First-principles data

Crystal	Symmetry	Case	Method	Remark	Result
Mo4W5	C2/m	-3% biaxial strain in the (001) plane	DFT (PBEsol)	-	DOS within ~0.2 eV of E_F 0.535 states/eV per atom; energy relative to the unstrained structure 52.22 meV atom⁻¹; mean in-plane stress σ_∥ (positive = tensile) -18.34 GPa
Ca₃FeRuO₈	R3m, #160	-	DFT (PBEsol)	doubtful	atomic volume 12.7 Å3/atom
Mo₂Co₃Al	Cmmm, #65	lattice parameters set to Ti₂Co₃Al values	DFT (r2SCAN)	-	mean distance to the closest neighbouring atom 2.457 Å; mean distance d_avg of the 8 nearest atoms from the Mo site 2.611 Å
TaMo₂Se₂Te₄	P3m1, #156	-	rev-vdW-DF2	-	DOS within ~0.2 eV of E_F 0.481 states/eV per atom